First-principles data

[rev-vdW-DF2] (101)-oriented alpha-cristobalite SiO2 with 4.9 Q3 Si-OH surface sites per nm², band of the symmetric N-C stretch of CH3 bonded to N (mixed with the rock of CH3 bonded to N; Si-N stretch of N bonded to two C and Si; the higher in wavenumber of 2 such; one mode per cell) at the reacting site after the step O-SiMe3* + SiH(NMe2)3 → O-SiH(NMe2)2* + SiMe3(NMe2) (earlier: SiMe3(NMe2) binds at O-H and loses NMe2 as HNMe2), 1.6 nm² surface cell (remark: not checked against measurements; the product may have lower forms): out-of-plane IR intensity per cell = 21 km/mol